| formula | case | functional | remark | result |
|---|---|---|---|---|
| Sn2 cluster on Cu(100) | most stable configuration found, no reaction with the surface | DFT (PBEsol) | the same calculation in r2SCAN+rVV10 missed its lab check | Eb/n relative to isolated adatoms (positive = attractive) 0.07 eV; energy cost of splitting off one atom as an isolated adatom 0.14 eV |
| cluster of 2 In atoms on the bare MgO(100) surface | most stable configuration found, no reaction with the surface | DFT (PBEsol) | the same calculation in r2SCAN+rVV10 missed its lab check | Eb/n relative to isolated adatoms (positive = attractive) 0.67 eV; energy cost of splitting off one atom as an isolated adatom 1.33 eV; mean adsorption energy per atom relative to free atoms (positive = exothermic) 1.43 eV |
| cluster of 5 Ag atoms on the bare TiN(100) surface | most stable configuration found, no reaction with the surface | r2SCAN+rVV10 | this method missed its lab check; a larger cell may hold a lower, longer shape | Eb/n relative to isolated adatoms (positive = attractive) 0.61 eV; energy cost of splitting off one atom as an isolated adatom 0.84 eV; E_f/atom, referenced to the bulk metal 0.99 eV; mean adsorption energy per atom relative to free atoms (positive = exothermic) 2.18 eV; energy required to break up into separate 3- and 2-atom clusters on the surface 1.42 eV |
| a 2-atom Ti cluster on Co(0001) | lowest form found, unreacted with the surface | r2SCAN+rVV10 | this method missed its lab check | Eb/n relative to isolated adatoms (positive = attractive) -0.15 eV; energy cost of splitting off one atom as an isolated adatom -0.29 eV; E_f/atom, referenced to the bulk metal 0.04 eV; mean adsorption energy per atom relative to free atoms (positive = exothermic) 4.84 eV |